monoclinic ordered AlAs₀.₇₅Sb₀.₂₅ [Cm, #8] by PBEsol -> directional harmonic mean hole mass ⟨1/m_h*⟩⁻¹ 0.254 m₀, G_VRH 34.64 GPa, VRH Young's modulus 88.45 GPa
Au3Cu3Sn5Bi [P3m1], +2.4% biaxial strain in the (0001) plane, other dimensions held by r²SCAN -> mean nearest-neighbour distance 2.724 Å, minimum first-shell coordination distance d_min of Bi 2.848 Å, d_max from Bi to its first coordination shell 2.849 Å
tetragonal HfRuCrN₃ [I4mm, #107] by LDA -> theoretical VBM–CBM gap 0.00 eV
CuPt-ordered In₀.₅Ga₀.₅Sb [R3m, #160] by PBE -> lowest zone-centre optic mode frequency (negative when imaginary) 37.03 cm⁻¹
SnSiO4 [P21/c] by PBE -> cell volume per atom 10.1 Å3/atom
tetragonal Ru₂Si₃ [P4̄c2, #116], -3% uniaxial strain along [001] by HSE06@PBE -> theoretical smallest direct gap 0.696 eV; vs measured: unstrained Ru2Si3 (tetragonal, P-4c2): band gap = 0.44 eV (high-temperature phase, above 1200 K, high-temperature resistivity)
Ge2SbAlTe5 [P3m1], -2% biaxial strain in the (0001) plane by LDA -> cell volume per atom 26.6 Å3/atom
Be2ZnCdO4 [Pm], -1% uniaxial strain along [100] by HSE06@PBE -> theoretical VBM–CBM gap 3.01 eV
half-Heusler NbCoSb, +2.4% biaxial strain in the (001) plane by PET-OMAD-S (machine-learned potential) (remark: without LO-TO splitting) -> ω_max(Γ) 213 cm⁻¹
tetragonal LiBiZr₂O₆ [P4/mmm, #123] by revPBE (remark: doubtful) -> directional harmonic mean hole mass ⟨1/m_h*⟩⁻¹ 1.715 m₀
monoclinic Hf₃Zr₃N₄O₆ [Cm, #8], +1.5% shear strain between [001] and [100] by PBEsol (remark: doubtful) -> directional harmonic mean hole mass ⟨1/m_h*⟩⁻¹ 1.353 m₀
orthorhombic MgSeO₄ [Cmcm, #63], +3% biaxial strain in the (001) plane, other dimensions held by HSE06@PBE -> theoretical VBM–CBM gap 4.73 eV
scacchite (MnCl₂) by rev-vdW-DF2 (remark: not the ground state) -> highest spin moment of any atom 4.435 Bohr magnetons
trigonal Mg₃As₂ by PBEsol -> bulk modulus 58 GPa
tetragonal La₂NiAlO₆ [P4/mmm, #123] by PBEsol -> crystallographic density D_x 7.082 g cm⁻³, mean nearest-neighbour distance 2.035 Å, lattice constant a 3.789 Å, c 7.503 Å, Ni-site bond length averaged over the 6 nearest neighbours 1.886 Å
hexagonal LuRe₆Sn₆ [P6/mmm, #191] by PBE -> electronic density of states near the Fermi level (within about 0.4 eV) 0.793 states/eV per atom